Computed values

ωB97M-V//ωB97X-D3(BJ) run on dissociation of PdF₂⁻ into PdF and F⁻ in the gas phase (remark: not checked against measurements) finished: dissociation energy at 0 K = 3.13 eV
r2SCAN ΔSCF run on amorphous InGaZnO₄ (a-InGaZnO₄), O atom (neighbours Zn at 1.97 Å (which has 4 O), Zn at 2.04 Å (3 O), Zn at 2.07 Å (4 O), In at 2.13 Å (5 O); 2.78 Å from the defect) at an O vacancy (charge 0; the missing O was bonded to 1 Ga and 2 Zn; nearest metals Zn at 1.6 Å, Ga at 1.7 Å, Zn at 1.8 Å, Zn at 2.7 Å and Zn at 3.3 Å) (remark: not checked against measurements; a learned potential made the glass) finished: core-level O 1s binding-energy shift (relative to its element's mean in the defect-free film) = 0.38 eV
r2SCAN ΔSCF on r2SCAN+rVV10 geometries run on bare TiSi₂ (001) substrate (C54 phase), Ge atom (bonded to 4 H, and to 2 Si and 2 Ti of the surface) of intact adsorbed GeH4, at a coverage of 0.64/nm² (remark: not checked against measurements; the thin slab distorts; the surface is metastable, as it has a lower form; partly dissociated, with a bond stretched by over 18%; a 3p hole stands in for the 3d one; at best metastable, as a reacted form is lower) finished: core-level Ge 3d5/2 binding-energy shift (relative to Ge bonded to 4 H in gaseous GeH4, after adding the adsorbate-free surface's work function) = -3.20 eV, initial-state part of the Ge 3d5/2 shift (relative to Ge bonded to 4 H in gaseous GeH4, after adding the adsorbate-free surface's work function) = 0.19 eV, final-state (screening) part of the Ge 3d5/2 shift (relative to Ge bonded to 4 H in gaseous GeH4, after adding the adsorbate-free surface's work function) = -3.39 eV
r2SCAN run on interstitially dissolved O at the [001] symmetric tilt Σ5 (310) boundary in CsCl-type NiAl, areal solute density 1/0.78 nm⁻² (remark: not checked against measurements; the host has moments that may be an artifact) finished: Rice-Wang change in the work of separation per solute atom (negative if embrittling) (solute left where the cleavage finds it) = -0.07 eV, change in the work of separation per area (solute left where the cleavage finds it) = -0.01 J/m², free-surface segregation energy from an interstitial site in bulk NiAl (negative if bound) (solute left where the cleavage finds it) = -2.17 eV
PBEsol ΔSCF on r2SCAN+rVV10 geometries run on p(2×2) asymmetric-dimer reconstruction of clean Si(100), C atom (bonded to 2 H, C and Ga; C-C 1.52 Å, C-Ga 2.04 Å) of intact adsorbed GaEt3, at a coverage of 0.85/nm² (remark: not checked against measurements; at best metastable, as a reacted form is lower) finished: core-level C 1s binding-energy shift (relative to C bonded to 2 H, C and Ga in gaseous GaEt3) = -1.41 eV
harmonic transition-state theory on r2SCAN+rVV10//rev-vdW-DF2 run on *CH₃CH₂CH₂C → *CH₃CH₂CHC + *H over Ni(111) (remark: the same calculation in rev-vdW-DF2 missed its lab check on barriers) finished: log10 of the forward rate constant in s⁻¹ (200 °C) = 6.9, log10 of the forward rate constant in s⁻¹ (300 °C) = 8.0, log10 of the forward rate constant in s⁻¹ (400 °C) = 8.7, log10 of the backward rate constant in s⁻¹ (300 °C, per site at unit coverages) = 6.8
transition-state theory on optB88-vdW//r2SCAN+rVV10 run on clean (110) facet of Mo, MoO2Cl2 adsorbed on a full inhibitor layer of hexanethiol (bound by HexSH → C6H13* + S* + ½ H2; 2.6 per nm²), 1.54 nm² supercell, gas pressure 10 Pa (remark: not checked against measurements; the inhibitors move aside, over an unknown barrier; with estimated vibrations) finished: log10 of the equilibrium fractional coverage by the intact molecule, ignoring reactions (400 °C) = 0.0
optB88-vdW//rev-vdW-DF2 run on reaction dmap* → CH3CHCH2N(CH3)CH3* + O* on Ni/Si-terminated NiSi(111), dmap: 1-dimethylamino-2-propoxide (remark: not checked against measurements) finished: reaction energy (each species adsorbed separately) = -1.21 eV
collision-limit rate theory on ωB97M-V//ωB97X-D3(BJ) run on protonolysis reaction IrCl₃(g) + CH₃OH(g) → Ir(CH₃O)Cl₂(g) + HCl(g) (remark: this method missed its lab check on rates; no saddle was found, and the real rate may be far lower; a ground state's spin is unsure; needs a change of spin, so may be far slower; the pair may be trapped as a complex; a second search found a slower path, over a saddle; strong spin-orbit coupling is left out) finished: log10 of an upper bound on the reaction probability per collision (100 °C, singlet path, high-pressure limit) = -3.8, log10 of an upper bound on the reaction probability per collision (200 °C, singlet path, high-pressure limit) = -3.3, log10 of an upper bound on the reaction probability per collision (300 °C, singlet path, high-pressure limit) = -3.0, log10 of an upper bound on the reaction probability per collision (400 °C, singlet path, high-pressure limit) = -2.8
r2SCAN run on amorphous InZnO_x (In/Zn = 2/1), O atom (bonded to 2 In and 1 Zn at 1.99 to 2.18 Å), melt-quench model no. 1, without defects (remark: such values missed their lab check; a learned potential made the glass) finished: quadrupole coupling C_Q of ¹⁷O = -3.47 MHz, field-gradient asymmetry η = 0.61
PBE0-D3(BJ)//ωB97X-D3(BJ) run on gas-phase dissociative ionization e⁻ + WPhF5 → WPhF4 + F⁺ + 2 e⁻ (remark: not checked against measurements) finished: thermochemical threshold energy at 0 K = 21.44 eV
RPBE on rescaled r2SCAN geometries (VASP) run on cubic Au (Fm-3m), Pd substituting for Au at the (111) coherent twin boundary (remark: not checked against measurements) finished: segregation energy (on the site nearest the fault plane, negative if bound) = 0.030 eV, segregation energy (on the lowest site near the fault, negative if bound) = 0.017 eV
rev-vdW-DF2 run on sublimation 1/2 Ga2(OSiMe3)2H4(s) → GaC3H11OSi(g), hypothetical molecular crystal isostructural with its aluminum counterpart, space group C2/c, 2 formula units per primitive cell (remark: this method missed its lab check on differences between like compounds; this functional's sublimation energies depend on the pseudopotentials) finished: static sublimation energy (no vibrations) = 131.2 kJ/mol, sublimation enthalpy at 298 K (estimated as the static energy minus 2RT) = 126.2 kJ/mol
r2SCAN run on an O vacancy with added N near the interface of amorphous SiO2 on amorphous InGaZnO4, 0.8 Å into the amorphous InGaZnO4 from interface 1 (remark: one site in one model; the glass itself may hold the carrier; the same calculation in HSE06 missed its lab check) finished: transition level above valence band of amorphous InGaZnO4 (0/-1) = 1.38 eV
PBEsol on r2SCAN geometries run on cubic Al₃Sc (Pm-3m), (001) antiphase boundary, R = 1/2[110] (remark: the same calculation in r2SCAN missed its lab check) finished: fault energy = 338 mJ/m²
r2SCAN+rVV10 run on 2L WS₂ (R-type, midpoint of the AbA BcB → AbA CaC path), out-of-plane pressure of 0.5 GPa, stacking labeled bottom to top, anions in uppercase (remark: not checked against measurements) finished: energy (enthalpy) relative to AbA BcB stacking = 16.58 meV per unit cell, interlayer spacing between the facing atomic planes = 3.174 Å
HSE06 ΔSCF on r2SCAN+rVV10 geometries run on (101)-oriented α-cristobalite SiO₂ with a single-silanol surface concentration of 4.9 × 10¹⁴ cm⁻², C atom (in C12H15HfO; bonded to H, 2 C and Hf; one of 8 alike) of the adsorbed product of the step O-Hf(MeCp)2(OMe)* + H2O → O-Hf(MeCp)2(OH)* + MeOH (earlier: Hf(MeCp)2Me(OMe) binds at O-H and loses Me as CH4), at a coverage of 0.61/nm² (remark: its lab check passed, but had no case like this; the product may have lower forms) finished: core-level C 1s binding energy (from the vacuum level of the adsorbate-free surface, calibrated to one measured line) = 290.31 eV
transition-state theory on r2SCAN-D4//PBE0-D3(BJ) run on gas-phase reaction Zr(NEt2)4 → ZrH(NEt2)3 + EtN=CHMe (remark: not checked against measurements; the saddle lies below the separated products) finished: log10 of the high-pressure rate constant in s⁻¹ (200 °C) = -4.9, log10 of the high-pressure rate constant in s⁻¹ (300 °C) = -1.7, log10 of the high-pressure rate constant in s⁻¹ (400 °C) = 0.5
PBE0-D3(BJ)//ωB97X-D3(BJ) run on gas-phase dissociative ionization e⁻ + ScH(NHMe)2 → ScH(NHMe)⁺ + NHMe + 2 e⁻ (remark: not checked against measurements) finished: thermochemical threshold energy at 0 K = 9.91 eV
optB88-vdW//rev-vdW-DF2 run on *SiH₃N(CH₃)₂ → *SiH₂N(CH₃)₂ + *H over W(110) (remark: not checked against measurements) finished: reaction energy (each species adsorbed separately) = -0.24 eV
RPBE on rescaled PBEsol geometries run on CoAl (Pm-3m), free-standing 1 nm thick (110) film, 5 atomic layers, 300 K, current along [001] (remark: not checked against measurements) finished: ballistic conductance per width = 10.2 G₀/nm, ballistic conductance per cross-sectional area = 0.779 ×10¹⁵ S/m², ratio to the bulk's ballistic conductance per area = 1.67, ratio to the bulk's conductivity (at the same constant relaxation time) = 1.30
harmonic transition-state theory on r2SCAN+rVV10//rev-vdW-DF2 run on splitting of adsorbed MoOI₄ into adsorbed MoOI₃ and one iodine adatom on the silicon-terminated (10-11) plane of hexagonal MoSi₂ (remark: the same calculation in rev-vdW-DF2 missed its lab check on barriers; the saddle has no imaginary mode on a rigid slab; the saddle is mainly another motion than the bond's breaking; further bonds break past the saddle) finished: log10 of the forward rate constant in s⁻¹ (200 °C) = 11.3, log10 of the forward rate constant in s⁻¹ (300 °C) = 11.5, log10 of the forward rate constant in s⁻¹ (400 °C) = 11.6, log10 of the reaction probability per collision from the gas (300 °C) = 0.0
r2SCAN+rVV10 with PBEsol's Born charges and ε∞ run on anatase polymorph of TiO₂ with 2 Mg and 4 Ta incorporated substitutionally at Ti sites for every 12 formula units, lowest-energy configuration found, relaxed to zero stress, space group P-1, parent anatase axes with a ≤ b, single domain at 0 K and constant strain (remark: this method missed its lab check) finished: mean static permittivity = 33.7, static permittivity along a = 44.4, static permittivity along b = 37.6, static permittivity along c = 19.2
PBE0-D3(BJ)//ωB97X-D3(BJ) run on dissociation of gaseous C₄H₂ into CHCC and CH, parent molecule: butadiyne (remark: not checked against measurements) finished: bond dissociation energy at 0 K = 8.85 eV